DFT results

| Compound | Space group | Case | Theory | Remark | Result | observed |
|---|---|---|---|---|---|---|
| AlCu₄Ca | Cmmm | wavelength: 800, thickness: 10 | PBEsol, for the best-conducting or the mean polarisation | - | lowest plasmon energy for the most conductive or the average polarisation 12.33 eV | - |
| Al₂ZnGeP₄ | Pmn2₁ | - | r2SCAN+rVV10 | - | cell volume per atom 20.1 Å3/atom | - |
| Sc₂PCl₂ | R3̄m | - | r2SCAN+rVV10 | - | formation energy per atom -2.16 eV/atom | - |
| NbKS₂ | P6₃/mmc | temperature: 300, bands: hse06, carriers: holes, doping: 19 | derived from HSE06 and from r2SCAN's bands fitted to HSE06's (with spin-orbit coupling) | - | calculated E_g^SOC 1.38 eV | - |
| PbCl2 | P4/nmm | no spin | r2SCAN+rVV10 | - | theoretical density 5.96 g cm⁻³; atomisation energy per atom 3.31 eV/atom | PbCl2 (Pnma): density 5.85 g/cm³ (specific gravity), cohesive energy 797.8 kJ/mol, or 2.756 eV per atom (standard enthalpy of atomisation at 298 K) |
| full-Heusler Pd₂LiSi | - | - | isotropic Eliashberg theory in PBEsol | - | superconducting transition temperature from isotropic Eliashberg theory 0.8 K | - |
| W₂La₃Li₃O₁₂ | P1 | - | r2SCAN meta-GGA | without LO-TO splitting | maximum zone-center phonon frequency (no LO-TO splitting) 809 cm^-1 | - |
| TaCsB₆O₁₂ | R3̄ | - | r2SCAN+rVV10 | - | magnetization M 0.00 μB per atom | - |
| SnAlTe | R3̄m | - | HSE06 hybrid DFT | - | calculated minimum direct energy gap 0.39 eV | - |
| Sn₄Hg₆Na₃F₂₃ | P1 | - | r2SCAN with independent particles and HSE06's gap, at 589 nm | - | refractive-index anisotropy Δn at 589 nm (when below the direct energy gap) 0.627; real part of the refractive index at 589 nm (provided the direct gap exceeds the photon energy) 1.88 | - |
| HgTe | F-43m | - | r2SCAN+rVV10 | - | magnetization M 0.00 μB per atom | - |
| W₃VKO₁₂ | R3 | - | r2SCAN meta-GGA | - | cell volume per atom 15.7 Å3/atom | - |